Relaxed structures from a DFT study of interstitial H near the interface of SiO2 on 4H-SiC(11-20)

They can include metastable forms and reference structures, such as a clean host or a free molecule. Learned potentials proposed many of the starting structures, and made any amorphous part.

A periodic cell (C80H5O57Si106, charge -1), relaxed in r2SCAN:
248
Lattice="10.6618 0 0 0 10.0772 0 0.455 0.5969 26.1351" pbc="T T T"
C 8.097 2.118 0.516
Si 2.8 0.16 0.621
C 2.817 2.083 0.582
C 6.413 9.524 0.614
Si 8.113 0.216 0.713
Si 4.565 5.193 0.721
C 4.548 7.082 0.663
C 10.047 7.226 0.737
Si 6.338 7.628 0.663
Si 1.012 2.638 0.766
Si 6.323 2.728 0.766
C 0.926 4.535 0.771
C 6.33 4.6 0.81
Si 9.914 5.357 0.781
C 1.082 9.519 0.752
Si 1.173 7.674 0.884
Si 9.013 2.733 2.135
Si 0.12 0.175 2.22
Si 5.441 0.153 2.162
Si 3.69 2.672 2.187
C 3.678 4.555 2.236
C 7.265 7.111 2.215
Si 9.041 7.774 2.232
C 3.669 9.62 2.191
C 9.008 9.662 2.221
C 5.454 2.041 2.251
C 0.112 2.059 2.254
C 9.02 4.624 2.26
Si 1.904 5.166 2.286
Si 7.242 5.227 2.306
Si 3.713 7.716 2.254
C 1.977 7.035 2.363
Si 2.793 0.169 3.748
C 2.786 2.062 3.735
C 8.125 2.09 3.71
C 6.349 9.618 3.717
Si 8.12 0.197 3.756
Si 1.004 2.683 3.793
Si 6.343 2.684 3.782
C 1.009 4.564 3.811
C 6.341 4.574 3.806
Si 4.57 5.202 3.785
Si 9.903 5.215 3.803
C 4.604 7.101 3.773
C 9.908 7.117 3.772
Si 1.028 7.722 3.819
Si 6.372 7.734 3.764
C 1.02 9.612 3.751
Si 0.125 0.168 5.301
Si 5.456 0.167 5.285
C 0.121 2.06 5.316
C 5.455 2.061 5.308
Si 3.676 2.684 5.296
Si 9.009 2.694 5.289
C 3.679 4.574 5.314
C 9.01 4.581 5.321
Si 1.905 5.207 5.34
Si 7.234 5.21 5.335
C 1.913 7.101 5.334
C 7.244 7.106 5.301
Si 3.688 7.725 5.312
Si 9.016 7.736 5.309
C 3.68 9.615 5.286
C 9.005 9.626 5.287
Si 2.787 0.166 6.841
Si 8.12 0.17 6.836
C 2.788 2.063 6.832
C 8.117 2.063 6.824
C 4.571 7.101 6.841
C 9.903 7.107 6.832
Si 6.344 7.727 6.843
C 1.01 9.616 6.827
C 6.344 9.615 6.821
Si 1.01 2.691 6.863
Si 6.341 2.685 6.855
C 1.016 4.578 6.866
C 6.344 4.575 6.859
Si 4.569 5.208 6.859
Si 9.902 5.211 6.859
Si 1.02 7.727 6.867
C 5.453 2.061 8.389
C 10.779 2.073 8.393
Si 3.675 2.687 8.382
Si 9.005 2.689 8.376
C 3.682 4.575 8.391
C 9.01 4.567 8.378
Si 1.904 5.221 8.411
Si 7.239 5.207 8.396
C 1.897 7.111 8.389
C 7.232 7.101 8.367
Si 3.669 7.721 8.387
Si 9.008 7.723 8.369
C 3.681 9.61 8.37
C 9.007 9.618 8.369
Si 5.451 10.239 8.375
Si 10.791 10.26 8.372
C 2.792 2.059 9.91
C 8.115 2.067 9.911
Si 6.344 2.684 9.938
C 1.027 4.57 9.945
C 6.356 4.571 9.933
Si 4.58 5.201 9.935
Si 9.908 5.198 9.913
C 4.578 7.093 9.909
C 9.886 7.072 9.866
Si 6.351 7.722 9.913
C 6.331 9.612 9.908
C 1.028 9.658 9.874
Si 2.789 10.244 9.912
Si 8.102 10.253 9.912
Si 1.007 2.682 9.957
Si 0.975 7.769 9.96
Si 3.676 2.667 11.446
C 1.969 7.064 11.42
C 7.268 7.103 11.425
Si 9.076 7.761 11.419
C 8.956 9.646 11.44
Si 10.772 10.185 11.449
C 5.454 2.054 11.487
C 10.774 2.066 11.505
Si 9.013 2.677 11.458
C 3.704 4.547 11.473
C 9.035 4.564 11.454
Si 1.935 5.199 11.49
Si 7.262 5.211 11.463
Si 3.705 7.701 11.457
C 3.677 9.592 11.467
Si 5.447 10.237 11.463
Si 0.676 7.976 12.384
C 2.751 2.014 12.93
C 4.658 7.026 12.946
C 8.093 2.036 13
Si 6.345 2.677 13.044
C 6.388 4.561 13.025
Si 4.605 5.145 13.019
Si 9.955 5.208 12.974
C 9.871 7.057 12.998
Si 6.403 7.724 12.955
C 6.309 9.613 13.002
C 1.02 9.667 13.042
Si 2.782 10.205 13.022
Si 8.087 10.218 12.986
Si 1.023 2.701 13.064
C 1.096 4.617 13.073
H 1.856 7.514 13.848
Si 3.586 2.563 14.45
Si 8.981 2.705 14.45
C 9.046 4.581 14.488
Si 7.304 5.283 14.503
C 7.29 7.145 14.513
Si 3.956 7.649 14.505
Si 9.048 7.678 14.525
C 3.747 9.493 14.537
C 9.01 9.537 14.465
Si 10.722 10.193 14.528
C 5.377 2.016 14.58
C 10.724 2.012 14.603
C 3.748 4.455 14.608
Si 5.475 10.203 14.599
Si 2.019 5.273 14.653
C 2.243 7.113 14.788
H 8.519 9.908 15.372
H 2.889 2.052 15.646
O 4.861 7.256 15.836
O 5.49 2.661 15.902
O 0.963 4.981 15.86
O 6.461 4.974 15.872
Si 10.024 5.281 15.921
O 9.734 6.896 15.856
O 0.581 9.427 15.881
O 3.096 9.5 15.878
O 6.263 9.472 15.855
O 8.446 2.31 15.975
O 0.336 2.393 16.024
Si 5.013 4.254 15.996
Si 6.389 7.827 15.998
Si 1.834 8.414 16.047
Si 9.675 2.779 16.951
O 9.589 4.399 17.233
O 4.38 4.602 17.435
O 7.05 7.502 17.454
O 1.659 7.646 17.451
O 9.664 2.04 18.361
Si 7.227 8.132 18.94
Si 4.568 4.287 18.994
Si 1.752 7.823 19.036
O 8.654 8.913 19.018
O 5.898 9.04 19.168
O 4.015 2.822 19.311
O 3.336 8.037 19.297
O 6.132 4.332 19.381
O 0.683 8.973 19.453
O 3.77 10.439 19.644
Si 9.325 2.125 19.93
O 3.757 5.333 19.896
O 1.405 6.5 19.913
Si 4.455 9.026 19.89
Si 9.867 9.246 20.057
O 7.772 2.45 20.186
O 7.26 7.087 20.17
Si 3.32 1.745 20.257
O 1.725 1.981 20.252
O 9.709 0.694 20.535
O 10.194 3.236 20.718
Si 6.883 3.698 20.667
Si 2.493 5.706 20.823
Si 1.008 2.978 21.306
O 7.766 4.855 21.349
O 1.788 4.388 21.416
O 9.737 8.408 21.421
O 4.651 8.657 21.452
Si 7.213 6.343 21.604
O 3.718 1.79 21.821
O 5.806 3.257 21.766
O 3.06 6.605 22.052
O 5.691 6.352 22.171
Si 4.45 7.366 22.406
Si 5.004 2.214 22.68
O 1.007 2.297 22.785
O 8.138 6.983 22.763
Si 8.994 8.348 22.843
O 5.908 0.929 22.985
O 7.984 9.566 23.142
Si 7.195 0.663 23.927
O 8.084 2.025 23.923
O 4.445 7.886 23.93
O 10.039 3.775 24.046
O 10.143 8.278 23.982
O 4.539 2.904 24.05
Si 0.856 3.132 24.162
O 2.224 4.018 24.335
O 7.589 4.56 24.432
Si 8.643 3.304 24.748
Si 3.634 3.669 25.13
Si 3.967 8.353 25.39
Si 10.302 8.985 25.417
O 6.473 10.478 25.38
O 4.311 5.101 25.531
Si 7.762 5.796 25.503
O 7.441 7.42 25.462
O 0.967 9.96 25.523
O 3.871 9.992 25.479
O 9.145 10.118 25.523
O 0.756 2.451 25.631
H 6.011 2.888 25.736
O 9.373 5.656 25.675
O 2.473 7.749 25.696
H 1.908 5.53 26.037

A periodic cell (C80H5O57Si106, net moment 1 μB), relaxed in r2SCAN:
248
Lattice="10.6618 0 0 0 10.0772 0 0.455 0.5969 26.1351" pbc="T T T"
C 8.103 2.119 0.518
Si 2.804 0.16 0.615
C 2.824 2.083 0.579
C 6.417 9.525 0.613
Si 8.118 0.217 0.711
Si 4.571 5.194 0.718
C 4.551 7.083 0.658
C 10.049 7.226 0.74
Si 6.342 7.63 0.66
Si 1.019 2.637 0.761
Si 6.329 2.73 0.764
C 0.932 4.534 0.772
C 6.336 4.602 0.811
Si 9.92 5.357 0.78
C 1.086 9.518 0.752
Si 1.174 7.674 0.887
Si 9.02 2.734 2.132
Si 0.125 0.175 2.22
Si 5.447 0.154 2.159
Si 3.697 2.672 2.18
C 3.684 4.556 2.236
C 7.269 7.112 2.219
Si 3.718 7.717 2.249
Si 9.045 7.775 2.232
C 3.674 9.621 2.191
C 9.013 9.662 2.225
C 5.461 2.042 2.252
C 0.119 2.059 2.254
C 9.026 4.625 2.264
Si 1.91 5.166 2.284
Si 7.248 5.228 2.304
C 1.982 7.036 2.37
Si 2.8 0.17 3.745
C 2.793 2.062 3.735
C 8.133 2.091 3.715
C 6.356 9.619 3.721
Si 8.127 0.198 3.755
Si 1.012 2.683 3.788
Si 6.35 2.685 3.778
C 1.016 4.565 3.813
C 6.348 4.576 3.809
Si 4.577 5.202 3.78
Si 9.909 5.216 3.803
C 4.61 7.102 3.775
C 9.914 7.118 3.782
Si 1.035 7.722 3.823
Si 6.378 7.735 3.763
C 1.027 9.612 3.76
Si 0.133 0.17 5.306
Si 5.463 0.169 5.282
C 0.128 2.061 5.319
C 5.463 2.062 5.31
Si 3.684 2.685 5.289
Si 9.016 2.696 5.288
C 3.687 4.576 5.315
C 9.018 4.582 5.327
Si 1.912 5.205 5.336
Si 7.241 5.21 5.333
C 1.92 7.101 5.349
C 7.251 7.107 5.309
Si 3.698 7.726 5.31
Si 9.023 7.736 5.316
C 3.688 9.615 5.289
C 9.013 9.627 5.297
Si 2.798 0.168 6.835
Si 8.127 0.174 6.838
C 2.795 2.063 6.829
C 8.125 2.068 6.832
C 4.582 7.102 6.846
Si 6.357 7.729 6.845
C 1.02 9.617 6.848
C 6.351 9.617 6.829
Si 1.017 2.688 6.857
Si 6.348 2.688 6.851
C 1.022 4.576 6.868
C 6.352 4.577 6.864
Si 4.578 5.207 6.855
Si 9.909 5.211 6.86
C 9.912 7.107 6.854
Si 1.027 7.728 6.873
C 5.458 2.063 8.388
C 10.788 2.066 8.397
Si 3.68 2.686 8.373
Si 9.013 2.69 8.38
C 3.689 4.574 8.391
C 9.02 4.579 8.391
Si 1.914 5.207 8.403
Si 7.243 5.209 8.396
C 1.916 7.103 8.408
C 7.246 7.104 8.384
Si 3.692 7.724 8.384
Si 9.022 7.73 8.39
C 3.684 9.613 8.376
C 9.013 9.619 8.379
Si 5.459 10.246 8.375
Si 10.791 10.249 8.389
C 2.787 2.058 9.901
C 8.117 2.065 9.918
Si 1.013 2.691 9.944
Si 6.343 2.687 9.933
C 1.03 4.58 9.941
C 6.355 4.575 9.934
Si 4.58 5.203 9.932
Si 9.915 5.209 9.923
C 4.584 7.096 9.915
C 9.916 7.104 9.927
Si 1.028 7.729 9.946
Si 6.359 7.727 9.92
C 1.013 9.618 9.93
C 6.344 9.617 9.916
Si 2.791 10.241 9.918
Si 8.121 10.247 9.916
Si 3.669 2.678 11.434
Si 3.695 7.711 11.45
C 5.445 2.067 11.475
C 10.766 2.067 11.487
Si 9.005 2.69 11.455
C 3.692 4.565 11.473
C 9.027 4.58 11.453
Si 1.926 5.217 11.481
Si 7.25 5.206 11.466
C 1.918 7.111 11.494
C 7.265 7.102 11.454
Si 9.039 7.734 11.465
C 3.68 9.596 11.455
C 9.004 9.619 11.452
Si 5.443 10.25 11.455
Si 10.777 10.261 11.464
C 2.744 2.014 12.902
C 4.615 7.048 12.948
C 8.083 2.05 12.987
Si 1.015 2.687 13.048
Si 6.331 2.69 13.029
C 1.041 4.581 12.992
C 6.374 4.577 13.022
Si 4.589 5.169 13.02
Si 9.939 5.231 12.966
C 9.942 7.114 13.013
Si 6.367 7.738 12.97
Si 1.048 7.776 13.045
C 0.985 9.648 13.011
C 6.316 9.625 12.982
Si 2.77 10.227 12.985
Si 8.089 10.227 12.985
Si 3.577 2.542 14.443
Si 8.951 2.746 14.439
C 9.028 4.625 14.481
Si 7.276 5.309 14.503
C 7.25 7.166 14.519
Si 3.83 7.698 14.467
Si 9.011 7.707 14.535
C 3.747 9.559 14.488
C 8.991 9.559 14.477
Si 10.679 10.266 14.512
C 5.39 2.023 14.557
C 10.681 2.063 14.563
Si 1.931 4.524 14.63
C 3.791 4.46 14.593
C 2.008 7.468 14.639
Si 5.479 10.223 14.57
H 1.678 6.594 15.171
H 8.491 9.939 15.376
H 2.959 2.031 15.678
O 0.967 5.1 15.815
O 4.746 7.286 15.792
O 6.215 9.473 15.839
O 3.135 9.668 15.84
O 5.541 2.663 15.868
O 6.44 5.008 15.877
Si 9.998 5.328 15.914
O 9.707 6.939 15.863
O 0.572 9.711 15.944
O 8.435 2.356 15.967
O 0.321 2.475 15.97
Si 5.021 4.234 16
Si 6.292 7.829 15.996
Si 1.813 8.685 16.027
Si 9.67 2.815 16.941
O 9.605 4.439 17.223
O 4.357 4.565 17.422
O 6.949 7.502 17.45
O 1.685 7.797 17.364
O 9.679 2.07 18.34
Si 7.18 8.144 18.933
Si 4.558 4.26 18.988
Si 1.757 7.85 18.972
O 8.634 8.879 18.984
O 5.878 9.093 19.162
O 4.06 2.773 19.291
O 3.347 8.013 19.258
O 6.121 4.352 19.366
O 0.666 8.966 19.423
O 3.672 10.411 19.646
O 1.4 6.493 19.795
Si 9.309 2.125 19.911
O 3.717 5.282 19.883
Si 4.43 9.032 19.878
Si 9.846 9.227 20.028
O 7.756 2.463 20.14
O 1.723 2.048 20.232
O 7.199 7.104 20.164
Si 3.305 1.747 20.252
O 9.679 0.681 20.486
Si 6.875 3.708 20.648
O 10.16 3.226 20.723
Si 2.452 5.723 20.775
Si 0.984 3.011 21.301
O 7.749 4.871 21.331
O 1.71 4.447 21.413
O 9.721 8.405 21.403
O 4.639 8.663 21.436
Si 7.177 6.352 21.597
O 3.715 1.792 21.811
O 5.809 3.253 21.75
O 3.02 6.641 21.989
O 5.654 6.345 22.162
Si 4.418 7.37 22.384
Si 5.004 2.216 22.669
O 1.012 2.315 22.773
O 8.106 6.998 22.751
Si 8.984 8.35 22.831
O 5.904 0.93 22.983
O 7.989 9.578 23.137
Si 7.192 0.667 23.922
O 8.082 2.029 23.925
O 4.41 7.879 23.913
O 4.543 2.909 24.04
O 10.043 3.779 24.046
O 10.133 8.274 23.974
Si 0.861 3.138 24.157
O 2.228 4.024 24.335
O 7.592 4.564 24.432
Si 8.646 3.307 24.744
Si 3.64 3.671 25.122
Si 3.962 8.348 25.38
Si 10.303 8.98 25.409
O 6.475 10.478 25.381
O 4.317 5.101 25.531
Si 7.767 5.798 25.501
O 7.448 7.422 25.463
O 0.971 9.955 25.525
O 3.872 9.988 25.476
O 9.151 10.117 25.525
O 0.763 2.452 25.626
H 6.015 2.887 25.736
O 9.377 5.655 25.677
O 2.473 7.742 25.705
H 1.913 5.53 26.038

A periodic cell (C80H5O57Si106, net moment 1 μB), relaxed in r2SCAN:
248
Lattice="10.6618 0 0 0 10.0772 0 0.455 0.5969 26.1351" pbc="T T T"
C 8.105 2.118 0.52
Si 2.806 0.16 0.616
C 2.827 2.083 0.579
C 6.42 9.524 0.614
Si 8.12 0.216 0.712
Si 4.572 5.194 0.717
C 4.553 7.083 0.658
C 10.051 7.226 0.739
Si 6.344 7.629 0.66
Si 1.022 2.638 0.762
Si 6.331 2.729 0.766
C 0.934 4.534 0.774
C 6.338 4.601 0.812
Si 9.922 5.356 0.781
C 1.087 9.518 0.753
Si 1.176 7.673 0.885
Si 9.022 2.733 2.133
Si 0.127 0.176 2.222
Si 5.449 0.154 2.16
Si 3.699 2.673 2.181
C 3.686 4.556 2.237
C 7.271 7.112 2.219
Si 3.72 7.717 2.248
Si 9.047 7.775 2.232
C 3.675 9.621 2.193
C 9.015 9.663 2.228
C 5.463 2.042 2.255
C 0.122 2.06 2.257
C 9.028 4.625 2.265
Si 1.912 5.166 2.284
Si 7.25 5.228 2.305
C 1.983 7.037 2.369
Si 2.802 0.171 3.746
C 2.796 2.063 3.737
C 8.135 2.092 3.718
C 6.358 9.62 3.724
Si 8.129 0.199 3.758
Si 1.014 2.684 3.791
Si 6.352 2.686 3.781
C 1.018 4.565 3.815
C 6.35 4.576 3.811
Si 4.579 5.203 3.78
Si 9.911 5.217 3.804
C 4.612 7.103 3.774
C 9.916 7.119 3.783
Si 1.037 7.723 3.821
Si 6.38 7.736 3.763
C 1.029 9.613 3.763
Si 0.135 0.171 5.309
Si 5.466 0.17 5.285
C 0.13 2.062 5.323
C 5.465 2.063 5.314
Si 3.686 2.686 5.291
Si 9.018 2.696 5.291
C 3.689 4.577 5.316
C 9.02 4.584 5.33
Si 1.914 5.206 5.337
Si 7.243 5.211 5.334
C 1.923 7.102 5.346
C 7.254 7.108 5.309
Si 3.701 7.727 5.308
Si 9.025 7.737 5.317
C 3.69 9.616 5.292
C 9.015 9.628 5.301
Si 2.801 0.17 6.837
Si 8.13 0.175 6.843
C 2.797 2.065 6.833
C 8.128 2.07 6.838
C 4.586 7.104 6.843
Si 6.361 7.731 6.844
C 6.353 9.619 6.833
Si 1.019 2.689 6.861
Si 6.35 2.689 6.855
C 1.024 4.577 6.871
C 6.354 4.579 6.866
Si 4.58 5.208 6.855
Si 9.911 5.212 6.863
C 9.915 7.109 6.856
Si 1.03 7.73 6.868
C 1.022 9.619 6.852
C 5.461 2.066 8.395
C 10.79 2.068 8.404
Si 3.683 2.688 8.377
Si 9.014 2.692 8.387
C 3.691 4.577 8.392
C 9.022 4.581 8.395
Si 1.915 5.209 8.405
Si 7.246 5.211 8.398
C 1.92 7.106 8.398
C 7.251 7.106 8.382
Si 3.696 7.727 8.378
Si 9.025 7.732 8.393
C 3.687 9.616 8.379
C 9.016 9.621 8.387
Si 5.463 10.248 8.38
Si 10.793 10.252 8.396
C 2.789 2.061 9.906
C 8.121 2.067 9.928
Si 1.014 2.691 9.949
Si 6.345 2.689 9.941
C 1.028 4.579 9.945
C 6.36 4.578 9.938
Si 4.584 5.207 9.93
Si 9.915 5.21 9.929
C 4.592 7.1 9.905
C 9.922 7.106 9.93
Si 1.032 7.733 9.93
Si 6.367 7.73 9.918
C 1.015 9.624 9.941
C 6.349 9.62 9.923
Si 2.795 10.245 9.921
Si 8.127 10.248 9.928
Si 3.668 2.683 11.439
C 7.28 7.106 11.447
Si 3.704 7.715 11.436
C 5.444 2.07 11.485
C 10.773 2.081 11.509
Si 9.002 2.691 11.467
C 3.693 4.566 11.466
C 9.032 4.58 11.463
Si 1.927 5.215 11.48
Si 7.254 5.209 11.471
C 1.928 7.11 11.453
Si 9.051 7.734 11.473
C 3.682 9.606 11.461
C 9.012 9.621 11.47
Si 5.448 10.255 11.463
Si 10.787 10.259 11.491
C 2.735 2.038 12.919
C 4.649 7.038 12.908
C 8.082 2.046 13
Si 6.329 2.69 13.043
C 6.372 4.573 13.025
Si 4.591 5.161 13.013
Si 9.944 5.229 12.983
C 9.953 7.11 13.028
Si 1.075 7.748 13.003
Si 6.381 7.744 12.956
C 1 9.626 13.042
C 6.315 9.634 12.998
Si 2.769 10.236 12.996
Si 8.097 10.226 13.01
Si 1.017 2.734 13.052
C 1.076 4.622 13.05
Si 3.565 2.589 14.448
Si 8.963 2.741 14.444
Si 3.878 7.693 14.42
C 9.017 4.612 14.487
Si 7.273 5.31 14.503
C 2.119 7.186 14.476
C 7.248 7.171 14.5
C 3.732 9.526 14.479
C 9.013 9.562 14.511
C 5.357 2.042 14.573
C 10.709 2.083 14.565
C 3.715 4.492 14.601
Si 1.984 5.32 14.598
Si 9.008 7.703 14.555
Si 5.457 10.226 14.589
Si 10.709 10.276 14.551
H 0.445 7.736 15.311
H 8.501 9.941 15.403
H 2.87 2.066 15.64
O 0.922 5.14 15.823
O 4.764 7.263 15.754
O 3.079 9.45 15.796
O 6.202 9.472 15.849
O 5.472 2.697 15.887
O 6.425 5.016 15.868
Si 9.966 5.298 15.943
O 9.528 6.88 15.944
O 8.456 2.32 15.967
O 0.34 2.506 15.962
Si 4.98 4.287 16
Si 6.297 7.824 15.987
Si 1.703 8.502 15.971
O 0.667 9.789 15.982
Si 9.688 2.788 16.945
O 9.586 4.4 17.247
O 4.344 4.617 17.434
O 6.936 7.49 17.444
O 1.658 7.679 17.355
O 9.707 2.027 18.336
Si 7.172 8.129 18.928
Si 4.552 4.28 18.993
Si 1.742 7.817 18.957
O 8.622 8.869 18.978
O 3.326 8.03 19.229
O 5.871 9.074 19.157
O 4.02 2.803 19.286
O 6.119 4.339 19.357
O 0.647 8.94 19.386
O 3.706 10.427 19.636
O 1.402 6.484 19.823
Si 9.321 2.106 19.903
O 3.74 5.311 19.907
Si 4.42 9.026 19.865
Si 9.84 9.211 20.017
O 7.769 2.461 20.116
Si 3.305 1.749 20.248
O 1.716 2.011 20.241
O 7.196 7.09 20.16
O 9.676 0.662 20.488
Si 6.883 3.698 20.635
O 10.167 3.209 20.72
Si 2.458 5.714 20.795
Si 0.988 2.989 21.303
O 7.749 4.863 21.327
O 1.73 4.418 21.409
O 9.723 8.392 21.396
O 4.618 8.647 21.423
Si 7.177 6.343 21.595
O 5.822 3.234 21.739
O 3.717 1.797 21.807
O 3.015 6.625 22.019
O 5.655 6.341 22.166
Si 4.416 7.363 22.387
Si 5.008 2.212 22.665
O 8.107 6.992 22.747
O 1.01 2.303 22.781
Si 8.986 8.345 22.825
O 5.901 0.922 22.987
O 7.99 9.573 23.135
Si 7.193 0.661 23.922
O 8.08 2.025 23.927
O 4.419 7.885 23.913
O 4.551 2.916 24.034
O 10.044 3.775 24.048
O 10.133 8.273 23.971
Si 0.861 3.132 24.159
O 2.229 4.018 24.336
O 7.593 4.561 24.433
Si 8.646 3.303 24.744
Si 3.644 3.67 25.119
Si 3.966 8.35 25.379
Si 10.305 8.979 25.407
O 6.477 10.473 25.382
O 4.318 5.1 25.531
Si 7.769 5.796 25.502
O 7.45 7.421 25.464
O 0.972 9.954 25.525
O 3.874 9.99 25.478
O 9.153 10.116 25.526
O 0.763 2.451 25.631
H 6.016 2.884 25.739
O 9.379 5.654 25.679
O 2.477 7.743 25.703
H 1.916 5.53 26.039

A periodic cell (C80H5O57Si106, charge +1), relaxed in r2SCAN:
248
Lattice="10.6618 0 0 0 10.0772 0 0.455 0.5969 26.1351" pbc="T T T"
C 8.1 2.119 0.514
Si 2.801 0.162 0.612
C 2.822 2.084 0.576
C 6.415 9.525 0.607
Si 8.115 0.217 0.704
Si 4.568 5.195 0.712
C 4.548 7.083 0.657
C 10.046 7.227 0.736
Si 6.339 7.63 0.654
C 1.083 9.519 0.75
Si 1.017 2.639 0.759
Si 6.327 2.729 0.759
C 0.929 4.536 0.769
C 6.333 4.601 0.807
Si 9.917 5.358 0.774
Si 1.171 7.675 0.882
Si 9.017 2.735 2.125
Si 0.122 0.177 2.215
Si 5.444 0.156 2.152
C 5.458 2.043 2.25
Si 3.694 2.674 2.175
C 3.68 4.557 2.233
C 7.265 7.113 2.215
Si 3.715 7.718 2.244
Si 9.042 7.777 2.225
C 3.671 9.622 2.189
C 9.01 9.664 2.221
C 0.116 2.061 2.254
C 9.023 4.626 2.26
Si 1.907 5.168 2.278
Si 7.245 5.229 2.297
C 1.978 7.038 2.367
Si 2.796 0.172 3.738
Si 8.123 0.2 3.748
C 2.79 2.064 3.733
C 8.13 2.093 3.713
C 6.353 9.621 3.718
Si 1.008 2.685 3.784
Si 6.347 2.687 3.772
C 1.012 4.566 3.811
C 6.345 4.577 3.806
Si 4.573 5.204 3.773
Si 9.906 5.218 3.796
C 4.606 7.104 3.773
C 9.91 7.12 3.779
Si 1.031 7.724 3.816
Si 6.374 7.737 3.756
C 1.023 9.614 3.759
Si 0.128 0.172 5.298
Si 5.46 0.171 5.274
C 0.124 2.063 5.319
C 5.459 2.064 5.309
Si 3.681 2.687 5.281
Si 9.012 2.698 5.28
C 3.683 4.577 5.312
C 9.014 4.584 5.325
Si 1.909 5.207 5.328
Si 7.238 5.212 5.325
C 1.916 7.103 5.346
C 7.247 7.109 5.307
Si 3.694 7.728 5.302
Si 9.018 7.738 5.308
C 3.684 9.617 5.288
C 9.009 9.629 5.295
Si 2.794 0.171 6.827
Si 8.122 0.176 6.83
C 2.791 2.065 6.829
C 8.121 2.07 6.832
Si 6.345 2.69 6.844
Si 4.574 5.209 6.845
C 4.578 7.104 6.845
Si 6.353 7.731 6.836
C 1.016 9.619 6.847
C 6.346 9.619 6.828
Si 1.013 2.69 6.851
C 1.018 4.578 6.867
C 6.348 4.579 6.862
Si 9.905 5.213 6.851
C 9.907 7.11 6.852
Si 1.022 7.731 6.862
C 5.454 2.065 8.39
C 10.783 2.069 8.4
Si 3.677 2.688 8.365
Si 9.007 2.693 8.373
C 3.684 4.577 8.389
C 9.015 4.581 8.389
Si 1.91 5.21 8.393
Si 7.24 5.211 8.387
C 1.911 7.106 8.405
C 7.241 7.106 8.383
Si 3.688 7.727 8.374
Si 9.016 7.733 8.379
C 3.68 9.615 8.376
C 9.008 9.621 8.378
Si 5.456 10.248 8.367
Si 10.785 10.252 8.379
C 2.782 2.06 9.902
C 8.114 2.067 9.921
Si 1.009 2.692 9.936
Si 6.338 2.688 9.927
C 1.023 4.581 9.94
C 6.354 4.577 9.933
Si 4.579 5.205 9.918
Si 9.908 5.211 9.913
C 4.579 7.099 9.915
C 9.91 7.107 9.924
Si 1.02 7.734 9.928
Si 6.354 7.73 9.91
C 1.008 9.624 9.931
C 6.34 9.619 9.916
Si 2.787 10.244 9.907
Si 8.116 10.25 9.908
Si 3.665 2.679 11.427
Si 3.692 7.717 11.438
Si 5.442 10.252 11.448
C 5.439 2.067 11.481
C 10.765 2.083 11.504
Si 8.993 2.692 11.454
C 3.691 4.564 11.462
C 9.027 4.58 11.455
Si 1.927 5.213 11.46
Si 7.247 5.207 11.459
C 1.917 7.109 11.48
C 7.257 7.103 11.454
Si 9.029 7.738 11.45
C 3.674 9.603 11.458
C 9.001 9.623 11.453
Si 10.773 10.263 11.459
C 2.73 2.032 12.916
C 4.608 7.037 12.947
C 8.077 2.047 12.995
Si 1.009 2.713 13.044
Si 6.324 2.687 13.032
C 1.074 4.618 13.034
C 6.372 4.572 13.023
Si 4.595 5.154 12.999
Si 9.932 5.23 12.964
C 9.931 7.113 13.005
Si 6.37 7.738 12.968
Si 1.021 7.765 12.99
C 0.989 9.63 13.013
C 6.309 9.625 12.985
Si 2.761 10.234 12.976
Si 8.084 10.226 12.983
Si 3.568 2.571 14.44
Si 8.959 2.736 14.442
C 9.025 4.614 14.479
Si 7.272 5.3 14.503
C 7.25 7.161 14.522
Si 3.868 7.678 14.471
Si 9.009 7.702 14.534
C 3.734 9.523 14.469
C 8.989 9.557 14.478
Si 10.679 10.254 14.494
C 5.354 2.031 14.565
C 10.707 2.059 14.571
C 3.735 4.479 14.591
Si 2.011 5.2 14.556
C 2.015 7.245 14.588
Si 5.472 10.219 14.567
H 1.347 6.89 15.391
H 8.494 9.941 15.379
H 2.861 2.091 15.641
O 0.97 5.059 15.802
O 9.74 6.92 15.841
O 4.749 7.276 15.801
O 6.197 9.468 15.838
O 3.137 9.603 15.831
O 5.472 2.676 15.882
O 6.424 5.002 15.867
Si 10.002 5.295 15.911
O 0.58 9.594 15.891
O 8.449 2.338 15.966
O 0.337 2.445 15.978
Si 4.99 4.262 16.013
Si 6.306 7.826 16.007
Si 1.844 8.648 16.08
Si 9.684 2.791 16.95
O 9.615 4.417 17.221
O 4.339 4.603 17.431
O 6.965 7.491 17.446
O 1.704 7.722 17.366
O 9.693 2.046 18.343
Si 7.184 8.128 18.943
Si 4.552 4.274 18.999
Si 1.755 7.823 19
O 8.631 8.873 18.979
O 5.876 9.067 19.148
O 3.336 8.037 19.243
O 4.001 2.806 19.285
O 6.122 4.324 19.345
O 0.648 8.942 19.38
O 3.716 10.43 19.625
O 1.407 6.474 19.82
Si 9.317 2.113 19.919
O 3.747 5.323 19.894
Si 4.435 9.034 19.88
Si 9.841 9.214 20.028
O 7.764 2.453 20.13
O 1.709 1.994 20.242
O 7.205 7.085 20.162
Si 3.3 1.744 20.254
O 9.686 0.666 20.486
Si 6.875 3.693 20.64
O 10.171 3.216 20.721
Si 2.469 5.705 20.8
Si 0.991 2.98 21.307
O 7.745 4.857 21.324
O 1.747 4.404 21.398
O 9.729 8.388 21.397
O 4.63 8.652 21.431
Si 7.18 6.338 21.603
O 5.798 3.24 21.73
O 3.713 1.784 21.809
O 3.02 6.63 22.012
O 5.656 6.341 22.162
Si 4.421 7.365 22.394
Si 5.003 2.209 22.668
O 8.114 6.988 22.747
O 1.008 2.298 22.782
Si 8.988 8.343 22.829
O 5.905 0.925 22.976
O 7.991 9.573 23.125
Si 7.195 0.661 23.917
O 8.08 2.025 23.919
O 4.419 7.883 23.915
O 4.545 2.912 24.033
O 10.041 3.776 24.04
O 10.137 8.273 23.969
Si 0.856 3.132 24.16
O 2.225 4.018 24.331
O 7.588 4.562 24.427
Si 8.643 3.305 24.737
Si 3.639 3.671 25.116
Si 3.962 8.352 25.381
Si 10.303 8.982 25.405
O 6.474 10.473 25.373
O 4.313 5.102 25.526
Si 7.764 5.797 25.496
O 7.445 7.421 25.459
O 0.968 9.957 25.523
O 3.872 9.991 25.475
O 9.147 10.116 25.519
O 0.756 2.452 25.631
H 6.011 2.883 25.733
O 9.374 5.654 25.673
O 2.473 7.744 25.701
H 1.912 5.53 26.035
